DFT results

Cd1 Mg4 O6 Zn1 [#6], +1% (001) biaxial strain
functional: DFT-PBEsol
me*: 0.27 m_0

Bi2 Ca1 O6 Sn1 [#148], -0.75% (0001) biaxial strain
functional: DFT-PBE
average volume per atom: 15 Å³ per atom

Cd2 Mg1 Te4 Zn1 [#8], +1.5% shear deformation between [100] and [010]
functional: DFT-r2SCAN
me*: 0.13 m_0

TiWAl6 [C2/m]
functional: DFT-r2SCAN
average volume per atom: 15 Å³ per atom

S1 Se5 Ti1 Zr2 [#8], +2% uniaxial deformation along [010]
functional: r2SCAN+D3(BJ)
lattice parameter a: 13.75 Å
b-axis lattice constant: 3.765 Å
c: 8.726 Å
ρ: 5.020 g/cc
mean distance to the closest neighbouring atom: 2.579 Å
shortest S nearest-neighbour distance: 2.425 Å

Cl4 Cs3 Rb1 [#139]
functional: PET-OMat-S (machine-learned potential)
ΔE relative to the Cmmm ordered structure (33% unlike pairs): 1.422 meV/atom

Co2 Ir1 Ni1 Si4 [#6]
functional: DFT (LDA)
mean density of states in a window of roughly ±0.2 eV centred on EF: 0.403 states/eV per atom

Ca2 O6 Sn1 Ti1 [#123]
functional: DFT-PBE
reciprocal of the direction-averaged inverse hole effective mass: 1.192 m_0

Co1 Na2 O4 Sn1 [#12]
functional: PET-OMat-S (machine-learned potential)
remark: without LO-TO splitting
highest-frequency Γ mode without LO–TO splitting: 537 1/cm

Mg5 O7 Zn2 [#12], +4.5% strain along [010], no Poisson relaxation
functional: r2SCAN+D4
orientationally averaged electronic relative permittivity εr,∞: 3.482
directionally averaged long-wavelength refractive index: 1.866

cubic BZO, -2.4% uniaxial deformation along [110]
functional: vdW-DF-cx
remark: doubtful
reciprocal of the direction-averaged inverse hole effective mass: 1.176 m_0

Al1 C2 Ga1 W4 [#187], -1% uniaxial deformation along [0001]
functional: DFT-PBEsol
avg. transverse strain εT: 0.432 %